Computed values

With PET-OMAD-S (machine-learned potential), we obtain for HgScAu2Si2 in No. 187 an elastic constant C44 of 26.80 GPa, a Poisson's ratio (Hill average) of 0.336, a longitudinal speed of sound in a polycrystal of 3.760 km/s, a transverse speed of sound in a polycrystal of 1.869 km/s and an elastic Debye temperature of 239.1 K. Calculations on VGeO4 in No. 82 (-1% axial strain in the [001] direction) with MS-PBEl yield a net moment of 0.2 μB per atom.